First-principles data

When the (111) surface of L12 Ag$_3$Au [No. 221] (film thickness 9.6 Å) is calculated with PW91 (remark: doubtful), the DOS near E$_F$ (about ±0.2 eV) is 0.236 states/eV per atom. We ran r2SCAN meta-GGA on a thin film exposing the (111) face of gold (Au) (thickness: approx. 12 Å) and found that its DOS near E$_F$ (about ±0.2 eV) is 0.279 states/eV per atom. When the (11-20) surface of Li$_3$InGa [No. 160] (film thickness 9.0 Å) is calculated with GGA-PBEsol, the DOS near E$_F$ (about ±0.2 eV) is 0.310 states/eV per atom. When the (11-20) surface of FePtNi$_2$ [No. 187] (film thickness 7.9 Å) is calculated with GGA-PBE, the DOS near E$_F$ (about ±0.2 eV) is 1.120 states/eV per atom, the electron spin polarization in an energy window around E$_F$ is -59.19 % and the largest local spin magnetic moment μ$_{spin}$ is 3.004 Bohr magnetons. When InGaNAs [No. 160] is calculated with GGA-PBE, the DOS near E$_F$ (about ±0.2 eV) is 0.108 states/eV per atom. We ran WC on InCu$_3$O$_2$ [No. 166] and found that its DOS near E$_F$ (about ±0.2 eV) is 0.074 states/eV per atom. When tetrataenite (NiFe) is calculated with WC, the DOS near E$_F$ (about ±0.2 eV) is 0.631 states/eV per atom, the Fermi velocity averaged over the Fermi surface is 4.495 10⁵ m/s, the electron spin polarization in an energy window around E$_F$ is -24.56 % and the largest local spin magnetic moment μ$_{spin}$ is 2.517 Bohr magnetons. As measured, Fe0.5Ni0.5 (alloy, Fm-3m) has an ordered moment of 2.6 μB (for Fe, neutron diffraction and magnetometry). When 1T-titanium diselenide is calculated with DFT-LDA, the DOS near E$_F$ (about ±0.2 eV) is 0.341 states/eV per atom and the Fermi velocity averaged over the Fermi surface is 3.626 10⁵ m/s. When the (100) surface of Si$_2$CGe [No. 115] (film thickness 5.2 Å) is calculated with optB88-vdW, the DOS near E$_F$ (about ±0.2 eV) is 0.363 states/eV per atom. When the (100) surface of IrCoNiSi$_6$ [No. 107] (film thickness 7.7 Å) is calculated with GGA-PBEsol, the DOS near E$_F$ (about ±0.2 eV) is 0.314 states/eV per atom. We ran GGA-PBEsol on the (110) surface of L21 LaCu$_2$In (film thickness 9.6 Å) and found that its DOS near E$_F$ (about ±0.2 eV) is 0.707 states/eV per atom. We ran DFT-LDA on PbCdTe2 [R-3m] and found that its DOS near E$_F$ (about ±0.2 eV) is 0.152 states/eV per atom and its Fermi velocity averaged over the Fermi surface is 5.181 10⁵ m/s.